Simulation summary

Calculations on the recoil ejection of MoCl from the surface of monolayer of MoS$_2$ with S replaced by Cl at 8.6 per nm² (MoCl with its bridging ligands kicked collectively along the outward normal, 3 Mo–S + 2 Mo–Cl + 2 Cl–Mo bonds to the surface, Mo depth 1.97 Å below the top atom, cell area 1.40 nm², 0 K) with r²SCAN yield a mean Bader charge of the Cl bonded to it (before the kick) of -0.55 e, a mean Bader charge of the Mo bonded to it (before the kick) of 1.12 e and a mean Bader charge of the S bonded to it (before the kick) of -0.53 e.